Computed values

Crystal & Symmetry & System & Method & Remark & Result \\
\hline
B3N2P & I-4m2 & - & GGA-PBEsol & - & volume per atom 7.6 Å³/atom \\
Ti6TaIn5(010) & Cmmm & slab thickness = 19.7 Å & vdW-DF2 & - & E_vac − E_F 4.09 eV \\
CoGaSn & Ima2 & - & GGA-PBEsol & doubtful: the cell and its end members may not have kept one structure & CoSn2–CoGa2 mixing energy (I4/mcm endmembers as reference) 48.84 meV atom⁻¹ \\
ordered Hg0.25Zn0.75S0.25Se0.75 & Cm & - & PET-MAD-S 1.6 (machine-learned potential) & - & formation energy per atom -0.73 eV per atom \\
NaP(001) & P212121 & slab thickness = 5.0 Å & r2SCAN+rVV10 & - & VBM depth below vacuum 2.80 eV \\
Ti3MoNi2(110) & P4/mmm & slab thickness = 8.7 Å & r2SCAN+rVV10 & - & near-Fermi-level density of states (DOS, window half-width ≈ 0.2 eV) 1.144 states/eV per atom \\
MnAg3Se4(100) & I-42m & slab thickness = 11.7 Å & r²SCAN & - & ⟨d_NN⟩ 2.438 Å; geometric slab thickness excluding atomic radii 11.65 Å; minimum interatomic distance 2.277 Å \\
Sc2Co3Ga & R-3m & Er(Sc), 1 of 8 replaced & TASK & - & maximum site-projected spin moment 2.666 μB \\
CuMoO4(110) & Cmcm & slab thickness = 9.6 Å & MGGAC & - & VBM depth below vacuum 5.57 eV \\
Sc2PtPdGa4(010) & Amm2 & slab thickness = 6.3 Å & GGA-PBEsol & - & near-Fermi-level density of states (DOS, window half-width ≈ 0.2 eV) 0.754 states/eV per atom \\
Ti5Ta(10-10) & P-62m & slab thickness = 4.3 Å & r²SCAN & - & near-Fermi-level density of states (DOS, window half-width ≈ 0.2 eV) 2.206 states/eV per atom \\
Ti3GaCN & P-3m1 & Ge(Ga), 1 of 8 replaced & HISS & - & near-Fermi-level density of states (DOS, window half-width ≈ 0.4 eV) 0.300 states/eV per atom \\
ordered Zr3In0.5Al0.5 & Pm-3 & neutral Va(Al), calculated in a cell of 32 atoms & HSE & - & near-Fermi-level density of states (DOS, window half-width ≈ 0.4 eV) 0.886 states/eV per atom \\
MgZrRh & P4/nmm & - & PET-OMAD-S (machine-learned potential) & - & lowest zone-centre optic mode frequency (negative when imaginary) 90.07 cm-1 \\
Mg6MnFeO8 & P4/mmm & S substituting for O (next to 6 Mg), 1 in 16 & r²SCAN & - & lattice constant a 4.319 Å; c-axis length 8.703 Å; average of the 6 shortest interatomic distances from the doping site 2.316 Å; per-atom volume change ΔV/V_0 5.490 % \\
Hf5IrNi2 & Fmmm & neutral Ir vacancy, 32-atom cell & vdW-DF2 & - & near-Fermi-level density of states (DOS, window half-width ≈ 0.4 eV) 1.058 states/eV per atom \\